First-principles data

Ba₃In₂O₆ in #139
functional: r²SCAN
compressive thermal stress along a per unit temperature rise in a fixed cell at 300 K: 3.7 MPa/K
∂P_b/∂T at constant strain at 300 K: 3.7 MPa/K
thermal pressure coefficient along the c axis at 300 K: 4.2 MPa/K

hP12-WB2 in P63/mmc
functional: r²SCAN
compressive thermal stress along a per unit temperature rise in a fixed cell at 300 K: 4.2 MPa/K
∂P_b/∂T at constant strain at 300 K: 4.2 MPa/K
thermal pressure coefficient along the c axis at 300 K: 6.1 MPa/K